Calculated properties

DFT-HSE06 gives a P-on-Si substitution paired with a Mg-on-Si substitution (P_Si–Mg_Si) in 4H-SiC (4H polytype, charge +1, spin 1, on the quasi-cubic site of Si and the quasi-cubic site of Si, about C1 symmetry, nucleus: C with 3 Si at 1.85 to 1.87 Å and 1 Mg at 2.15 Å, with the most spin) an isotropic ¹³C hyperfine coupling a of 21.7 MHz, an axial ¹³C hyperfine coupling b (A∥ = a + 2b) of 24.7 MHz, a net spin on the atom (in its Voronoi cell) of 0.524 electrons, a net s spin on the atom (in its PAW sphere) of 0.016 electrons and a net p spin on the atom (in its PAW sphere) of 0.282 electrons.